Task: estimate the r2SCAN+U result for Pt₂TiO₆ (Pnnm, no. 58).
Answer: share of the heat-carrying phonons' scattering that is by four-phonon collisions at 300 K by the Boltzmann equation in r2SCAN+U 4.8 % and ratio of the lattice thermal conductivity to the linear expansion at 300 K in r2SCAN+U 4.36 MW/m

Task: estimate the Boltzmann equation in PET-MAD, on a structure that the potential relaxed and DFT didn't result for 2H-CuInO2 (P63/mmc) (temperature: 300, grain: 50).
Answer: mean lattice thermal conductivity at 300 K by the Boltzmann equation in a learned potential 19.05 W/(m K), lattice thermal conductivity in its best direction at 300 K by the Boltzmann equation in a learned potential 26.38 W/(m K), lattice thermal conductivity in its worst direction at 300 K by the Boltzmann equation in a learned potential 15.39 W/(m K), ratio of the best direction's lattice thermal conductivity to the worst's at 300 K by the Boltzmann equation in a learned potential 1.71, mean lattice thermal conductivity with one isotope of each element at 300 K by the Boltzmann equation in a learned potential 19.56 W/(m K) and mean width of the phonons, as a share of their frequency, at 300 K by the Boltzmann equation in a learned potential 1.38 %